Calculated properties

PW91 run on ZrTiSi4 in F222, neutral B interstitial, 36-atom cell finished: N(E) within ~0.4 eV of EF = 0.288 states/eV per atom
DFT-PBE run on TaNb2P3 in P-6m2, (11-20) surface, 10.0 Å film finished: N(E) within ~0.2 eV of EF = 0.537 states/eV per atom